monoclinic Br4 In2 Na1 Rb1 (P2/m, monoclinic) was studied in EV93, where its mean electron effective mass equals 0.47 m_e.

Within DFT (LDA), monoclinic Al1 Sc1 Te3 (P21/m, monoclinic) is found to have a mean electron effective mass of 0.71 m_e.

Within vdW-DF-cx, trigonal Ba1 I1 N1 Sr1 (P-3m1, trigonal) is found to have a mean electron effective mass of 0.73 m_e.

Within PBEsol+D3(BJ), monoclinic Cl1 H1 I1 K1 (Pm, monoclinic) is found to have a mean electron effective mass of 0.39 m_e.

Within HISS, tetragonal Cd1 Hg4 Se2 Te3 (I-4m2, tetragonal) is found to have a mean electron effective mass of 0.03 m_e.

trigonal Ca1 O3 Zn2 (P31m, trigonal) was studied in DFT (LDA), where its mean electron effective mass equals 0.24 m_e.

monoclinic Al1 In2 N4 Y1 (Pm, monoclinic) was studied in DFT-r2SCAN, where its mean electron effective mass equals 0.17 m_e.

BeCdGeO4 (I-4) was studied in DFT-PBEsol, where its mean electron effective mass equals 0.31 m_e.

Within rVV10, HfOHI (R-3m) is found to have a mean electron effective mass of 0.86 m_e.

Within WC, NaGaS2 (P-3m1) is found to have a mean electron effective mass of 0.44 m_e.

Within r2SCAN+rVV10, monoclinic Ag1 Co1 S1 Se1 (Cm, monoclinic) (remark: doubtful: the gap is so narrow that the bands may be inverted) is found to have a mean electron effective mass of 0.38 m_e.

Within DFT-r2SCAN, RbPSSe2 (Immm) (remark: doubtful) is found to have a mean electron effective mass of 0.72 m_e.

Within DFT-PBEsol, CsHg2InSe4 (I222) is found to have a mean electron effective mass of 0.28 m_e.

cubic F6 Ge1 Sr1 (Fm-3m, cubic) was studied in DFT-r2SCAN, where its mean electron effective mass equals 0.65 m_e.

orthorhombic Al4 As1 P1 Sb2 (Amm2, orthorhombic) was studied in r2SCAN+D4, where its mean electron effective mass equals 0.23 m_e.

ZnCd3STe3 (Cm) was studied in PBEsol+D3, where its mean electron effective mass equals 0.08 m_e.